First-principles data

| formula | symmetry | case | functional | remark | net spin magnetisation per cell [μ_B] | maximum spin magnetic moment on a single atom [μ_B] |
|---|---|---|---|---|---|---|
| GeSi10C | P3m1 | Ga substituting for Si (site 2 of 10), 1 in 40 | HSE06 | doubtful | 0.500 | 0.023 |
| K2O3Ti | Cmcm, orthorhombic | strontium at the potassium position, sublattice concentration 1/12 | PBEsol | - | 1 | 0.190 |